At the r²SCAN level, Pb2SnSeTe2 (Cm, No. 8) (-0.75% biaxial strain parallel to (100)) shows a longest distance from Se to its first shell of neighbours of 3.372 Å and a strain normal to the (100) plane of 0.672 %.
According to MS2, a sheet of VAsBr (remark: doubtful) has an ionization potential of 4.25 eV.
According to GGA-PBEsol, GeSi2N4 (R3m, No. 160) has a static dielectric constant of 13.4.
At the WC level, PdAu (Imm2) (remark: doubtful: the average over energy may be far from the value at the Fermi level itself, and can even change the other way) shows a density of states within about 0.4 eV of the Fermi level of 0.731 states/eV per atom.
At the SevenNet-l3i5 (machine-learned potential) level, Sr2HfNbO6 (P4/mmm) (remark: without LO-TO splitting) shows a highest zone-center phonon of 703 cm-1.
According to r²SCAN, ZrTiN2 (P4/mmm) has a density of states within about 0.2 eV of the Fermi level of 0.413 states/eV per atom and a mean Fermi velocity of 7.397 10⁵ m/s.
According to PET-OMAD-S+D3(BJ) (machine-learned potential), GaAl6N7 (R3m, No. 160) (+3% biaxial strain parallel to (0001)) has a volume of 10.9 Å³/atom.
According to PET-MAD-S 1.6 (machine-learned potential), MoP2 (P6_3/mmc, No. 194) has a formation energy of 0.29 eV/atom.